Computed values

Bi₂TaSbO₈ (#71) / MACE-MPA-0 (machine-learned potential) (remark: doubtful: the cell and its end members may not have kept one structure) / excess enthalpy over a mechanical mixture of Cmmm BiSbO₄ and Cmmm BiTaO₄: 8.940 meV atom⁻¹